Computed values

When cesium indium hydride (Cs3InH6) (C2/m, no. 12) (compare: mixture) is calculated with RPBE against the same mixture, the energy in RPBE above the mixture of its competing phases is 83 meV per atom. When AcBi2O4I (Pmmn) is calculated with r2SCAN+rVV10, the computed band gap is 2.63 eV. When Ca2VN3 (Cmc21) is calculated with PBE, the computed band gap is 1.82 eV. We ran r2SCAN+rVV10 on ordered ZrI0.5Br1.5 (P-6m2, no. 187) and found that its volume is 26.4 Å³ per atom. When iron nickel silicide (FeNiSi2) (P1, no. 1) is calculated with r2SCAN, the density is 6.58 g/cm³, the energy above competing phases is 6 meV/atom, the cohesive energy is 5.05 eV/atom and the states at Fermi level is 0.13 per eV per atom. We ran HSE06 on ordered CdSe0.5S0.5 (Pmc21, no. 26) and found that its volume is 27.2 Å³ per atom. When NaCuSnSe2 (P4/nmm) (temperature: 300, doping: 20) is calculated with r2SCAN, the complexity factor with 10²⁰ electrons per cm³ at 300 K is 6.9, the ratio of the best axis's peak power factor with electrons at 300 K to the worst axis's at that doping is 14.3, the complexity factor with 10²⁰ holes per cm³ at 300 K is 8.9 and the ratio of the best axis's peak power factor with holes at 300 K to the worst axis's at that doping is 69.7. When cesium silver hydride (Cs4AgH3) (Pm-3m, no. 221) is calculated with r2SCAN, the formation energy is -0.08 eV per atom. When SrBiO2Cl (P21/m, no. 11) is calculated with G₀W₀@r2SCAN (with r2SCAN's spin-orbit coupling added), the computed least direct gap by G0W0 with spin-orbit coupling is 5.57 eV and the computed excess of the least direct gap over the band gap by G0W0 with spin-orbit coupling is 0.40 eV. We ran r2SCAN on iron titanium oxide (Fe3TiO6) (R3, no. 146) and found that its formation energy is -2.11 eV per atom. We ran r2SCAN+U on MnI2 (Fd-3m) and found that its density is 4.84 g/cm³ and its energy above competing phases is -384 meV/atom. Experiment gives MnI2 (P-3m1) a density of 5 g/cm³ (given as specific gravity). We ran PBE on DyNi4B4 (P42/nmc) and found that its shear modulus is 65 GPa and its Young's modulus is 177 GPa. When uranium neptunium oxide (UNpO6) (Fm-3m, no. 225) is calculated with r2SCAN, the formation energy is -3.08 eV per atom. We ran r2SCAN on barium beryllium oxide (BaBe4O5) (Pmn21, no. 31) and found that its bulk modulus is 113 GPa. When elpasolite-type Rb2NaAlF6 is calculated with r2SCAN, the formation energy is -3.48 eV per atom. When ferric phosphate (C2, no. 5) is calculated with r2SCAN+U, the density is 2.16 g/cm³ and the energy above competing phases is 41 meV/atom. When FePO4 (phase not stated) is measured, the density is 3.04 g/cm³.